Simulation summary

With r2SCAN+rVV10, we obtain for polar Pca2₁ Hf0.5Zr0.5O2 containing Sc on 6.25% of cation sites together with compensating O-site vacancies on 1.56% of O sites (Hf15Zr15Sc2O63 SQS (one configuration), (001) film strained biaxially by -1%, collective polarization reversal, o-t-o path) (remark: this method missed its lab check; real films switch at far lower fields) a forward-switching intrinsic E_c, from the steepest gradient of the energy–polarization path of 11.7 MV/cm and an E_c,int from the path's maximum slope, backward direction of 11.0 MV/cm.
With r2SCAN+rVV10, we obtain for MoCl5 adsorbed on a full inhibitor layer of pyridine (bound by pyridine → C5H4N* + ½ H2; 4.6 per nm²) on pristine Mo(110) (1.54 nm² supercell) (remark: the adsorbed precursor is ionized, so this holds only at about one per cell) a shortest distance from the molecule's Cl to an inhibitor's H of 2.54 Å, a h(Mo) of the precursor above the uppermost heavy atom of the unperturbed layer of 2.6 Å and a total Bader charge of the adsorbed molecule of -0.90 e.